We ran SevenNet-l3i5 (machine-learned potential) on Au substituting for Zn (5-fold site) in CaPdZn2Ge in C2 (1 in 10) and found that its ΔE<sub>sub</sub> is -0.43 eV.

We ran LDA on cubic MgTaIrZn in F-43m (remark: doubtful: it includes the strain energy of another functional's geometry) and found that its ΔH<sub>f</sub> is -0.33 eV per atom.